Simulation summary

Formula & System & Theory & Remark & Thermodynamic transition level ε(+2/0) relative to the 4H-SiC valence band maximum [eV] \\
\hline
N on Si's site with added H near the interface of nitrided SiO2 on 4H-SiC(11-20) & d = 2.3 Å into 4H-SiC from interface 1 & TASK & one site in one model; the passivant doesn't stay bonded at the defect; includes a wider rearrangement of the stack; its depth differs with its charge; the same calculation in HSE06 missed its lab check & 0.65 \\